AM05 run on Ti3CrN4 (Pm-3m) finished: density of states within about 0.4 eV of the Fermi energy = 0.427 states/eV per atom, spin polarisation near the Fermi level = 5.24 %, highest spin moment of any atom = 2.180 μ_B
PBEsol run on ordered Mg0.2Hg0.8Se0.8Te0.2 (I-4m2), +3.6% (001) biaxial strain, out-of-plane dimension fixed finished: min. optical phonon freq. at Γ (imag. as negative) = 21.32 cm⁻¹
MACE-MPA-0+D3(BJ) (machine-learned potential) run on ordered La2Se1.5S1.5 (Pmc21) finished: mean atomic volume = 26 A^3/atom
r²SCAN run on InS (Pnnm), -4.5% (010) biaxial strain, out-of-plane dimension fixed finished: min. optical phonon freq. at Γ (imag. as negative) = 41.12 cm⁻¹, average high-frequency dielectric constant = 8.712, n_avg (long-wavelength limit, mean over directions) = 2.952
PBEsol run on NbRhGe (F-43m), +1.5% uniaxial deformation along [110] (remark: without LO-TO splitting) finished: highest optical phonon frequency at Γ = 248 cm⁻¹
PBEsol run on Zr3Ti2Cu (P4/mmm) finished: mean atomic volume = 19 A^3/atom
LDA run on AgBi3S6 (P-1) (remark: without LO-TO splitting) finished: highest optical phonon frequency at Γ = 349 cm⁻¹
PBEsol run on ordered CdSe0.625Te0.375 (P3m1) finished: min. optical phonon freq. at Γ (imag. as negative) = 15.04 cm⁻¹, orientation-averaged phonon thermal conductivity at room temperature = 3.191 W/(m·K), phonon thermal conductivity κ_ph in the plane normal to c at room temperature = 3.320 W/(m·K), lattice contribution to the c-axis thermal conductivity at room temperature = 2.933 W/(m·K), direction-averaged lattice contribution to the thermal conductivity at room temperature with every element isotopically pure = 3.228 W/(m·K)
PET-OMat-S+D3(BJ) (machine-learned potential) run on AuS2Br (C2221) finished: min. optical phonon freq. at Γ (imag. as negative) = 44.01 cm⁻¹
HSE06 run on TaTi2Ru (P4/mmm) finished: calculated VBM–CBM gap = 0.0 eV
rev-vdW-DF2 run on Sc3Ru2Tl (P4/mmm), lattice parameters set to Sc3Ru2Al values finished: density of states within about 0.2 eV of the Fermi energy = 0.420 states/eV per atom
vdW-DF3-opt1 run on Sc3Pt2Al (Immm) finished: density of states within about 0.2 eV of the Fermi energy = 0.644 states/eV per atom
PET-OMAD-S (machine-learned potential) run on Li2PdSb (F-43m) (remark: without LO-TO splitting) finished: highest optical phonon frequency at Γ = 364 cm⁻¹
PBEsol run on BaMgZrSe4 (P4/nbm) finished: m_h* (harmonic average over directions) = 0.799 m₀, shear modulus (VRH average) = 11.69 GPa, Young's modulus (Voigt–Reuss–Hill average) = 30.39 GPa, second-order elastic constant C11 = 48.89 GPa, second-order elastic constant C12 = 8.30 GPa
r2SCAN+SOC run on BaAsF (Cmcm), (001) in-plane biaxial strain of +1% (remark: doubtful) finished: density of states within about 0.2 eV of the Fermi energy = 0.166 states/eV per atom
HSE06 run on YZrP2 (C2/m) finished: mean atomic volume = 20 A^3/atom
r²SCAN run on VMo2W3 (P4/mmm) (remark: without LO-TO splitting) finished: highest optical phonon frequency at Γ = 325 cm⁻¹
HISS run on CaAl2Si2 (P63/mmc) finished: calculated VBM–CBM gap = 0.0 eV; vs experiment: CaAl2Si2 (CaAl2Si2 type, P-3m1): band gap 0 eV (a metal, no gap)
r2SCAN+rVV10 run on Zr3S4Te2 (P-3m1), -0.5% biaxial strain in the (0001) plane finished: density of states within about 0.2 eV of the Fermi energy = 0.220 states/eV per atom, strain energy = 0.537 meV atom⁻¹, avg. in-plane stress (+ = tension) = -0.702 GPa
GAM run on KNaSe (P4/nmm) finished: ε_s = 10
MACE-MPA-0 (machine-learned potential) run on ZrAuCu (P-6m2) finished: shear modulus (VRH average) = 45.31 GPa, Young's modulus (Voigt–Reuss–Hill average) = 122.3 GPa, second-order elastic constant C11 = 229.9 GPa, second-order elastic constant C12 = 116.8 GPa, second-order elastic constant C13 = 90.90 GPa, second-order elastic constant C33 = 177.4 GPa
PBEsol run on Pb2F2ClBr (P4mm) finished: θ_D from the mean sound velocity = 192.3 K
rigid-ion Morse (force field) run on Zr3GeO8 (C2/m) (remark: without LO-TO splitting) finished: highest optical phonon frequency at Γ = 955 cm⁻¹
MS2 run on IrPdO4 (Cmmm), (001) in-plane biaxial strain of +2.25% finished: net spin moment = 0.2 Bohr magnetons per atom